First-principles data

r²SCAN run on Zr7N8 in P-1, triclinic, Sb in dilute solid solution finished: antimony heat of solution = 3.97 eV, dissolution energy of antimony at saturation = 3.97 eV, ΔV per Sb atom = 5.6 Å^3
r²SCAN run on MoPt3Si4 in Pnma, orthorhombic, Sb in dilute solid solution finished: antimony heat of solution = 1.08 eV, dissolution energy of antimony at saturation = 1.42 eV, ΔV per Sb atom = 9.9 Å^3, heat of solution at saturation minus that from the element = 0.34 eV
r²SCAN run on CoNi7Si8 in P-1, triclinic, Sb in dilute solid solution finished: antimony heat of solution = 1.28 eV, dissolution energy of antimony at saturation = 1.28 eV, ΔV per Sb atom = 10.0 Å^3
r²SCAN run on HfCoGe2 in Pbam, orthorhombic, Sb in dilute solid solution finished: antimony heat of solution = 0.61 eV, dissolution energy of antimony at saturation = 0.80 eV, ΔV per Sb atom = 6.5 Å^3, heat of solution at saturation minus that from the element = 0.19 eV
r²SCAN run on MoB3 in R-3m, rhombohedral, Sb in dilute solid solution finished: antimony heat of solution = 5.58 eV, dissolution energy of antimony at saturation = 5.58 eV, ΔV per Sb atom = 6.7 Å^3
r²SCAN run on GaZr4N3 in P6_3/mmc, hexagonal, Sb in dilute solid solution finished: antimony heat of solution = -0.92 eV, dissolution energy of antimony at saturation = 0.33 eV, ΔV per Sb atom = 4.2 Å^3
r²SCAN run on HfRhGe2 in Pbam, orthorhombic, Sb in dilute solid solution finished: antimony heat of solution = 0.55 eV, dissolution energy of antimony at saturation = 0.92 eV, ΔV per Sb atom = 6.7 Å^3, heat of solution at saturation minus that from the element = 0.37 eV